First-principles data

| compound | symmetry | system | functional | result |
|---|---|---|---|---|
| Cr-Co-Ir compound CrCoIr2 | Cmcm, no. 63 | - | r²SCAN | reflectivity (450 nm) 65 %; reflectivity (550 nm) 66 %; reflectivity (633 nm) 68 %; reflectivity (650 nm) 67 % |
| barium aluminum iridium oxide Ba4AlIr2O10 | Cmc2_1, no. 36 | - | r²SCAN | n(O 2p) per atom summed over filled states 5.1; band center ε_2p − E_VBM of occupied O states -3.39 eV |
| Sc-Ni-Zn compound Sc2NiZn3 | R-3m, no. 166 | - | r²SCAN | plasma energy 4.65 eV; RMS Fermi velocity 4.63 ×10⁵ m/s; resistivity–mean free path product (ρλ) 10.9 ×10⁻¹⁶ Ω m²; minimum unscreened plasma frequency 4.50 eV; maximum Drude plasma frequency 4.72 eV; resistivity scaling figure of merit ρλ for the best axis 10.6 ×10⁻¹⁶ Ω m² |
| CaVAs2O7 | P21/c | - | r2SCAN+U | n(V 3d) per atom summed over filled states 3.0; band center ε_3d − E_VBM of occupied V states -3.23 eV; n(As 4s) per atom summed over filled states 0.9; band center ε_4s − E_VBM of occupied As states -8.36 eV; n(As 4p) per atom summed over filled states 1.4; band center ε_4p − E_VBM of occupied As states -5.43 eV |
| Y6SiS5 | C2/m, no. 12 | - | r²SCAN | n(Y 4d) per atom summed over filled states 2.1; n(Si 3p) per atom summed over filled states 3.2; occupied Si 3p band centre relative to EF -2.29 eV; n(S 3p) per atom summed over filled states 4.7; occupied S 3p band centre relative to EF -5.34 eV |
| Lu2NBr3 | C2/m, no. 12 | - | r2SCAN+rVV10 | n(Br 4p) per atom summed over filled states 5.3; band center ε_4p − E_VBM of occupied Br states -2.70 eV |
| strontium hafnium ruthenium oxide Sr2HfRuO6 | Fm-3m, no. 225 | - | r²SCAN | reflectivity (450 nm) 17 %; reflectivity (550 nm) 13 %; reflectivity (633 nm) 11 %; reflectivity (650 nm) 10 % |
| thallium uranium neptunium sulfide Tl3UNp3S8 | R-3m, no. 166 | 237Np Mössbauer parameters | r2SCAN+rVV10 | δ(Np) relative to NpAl2 19 mm/s |
| cesium indium bismuth oxide Cs2In2Bi2O | C2/m, no. 12 | - | r2SCAN+rVV10 | ΔEf -0.81 eV/atom |
| Cs2H2Cl3F | Fmm2, no. 42 | - | r2SCAN+rVV10 | H–F nearest-neighbor distance 0.99 Å; H–Cl nearest-neighbor distance 1.55 Å; Cs–F nearest-neighbor distance 3.42 Å |
| rubidium silver bromide RbAg7Br12 | Im-3, no. 204 | - | r2SCAN+rVV10 | EFG tensor eigenvalue Vzz for Rb 0.00 ×10²¹ V/m²; EFG tensor eigenvalue Vzz for Br -28.9 ×10²¹ V/m²; ηQ(Br) 0.28; Br NQCC (absolute value) 216 MHz; frequency of the uppermost Br NQR line 109 MHz |
| Ga11O15N | P1, no. 1 | - | r²SCAN | stiffness matrix element C45 -0.9 GPa; stiffness matrix element C46 8.8 GPa; stiffness matrix element C56 0.2 GPa |